Calculated properties

optB88-vdW gives ordered ZnS$_{0.25}$Se$_{0.75}$ (Pmm2) a volume per atom of 20 Å^3/atom.
PET-MAD-S 1.6 (machine-learned potential) predicts that Cl2 F2 K2 Zn1 (I4/mmm) has a compression modulus of 28 GPa.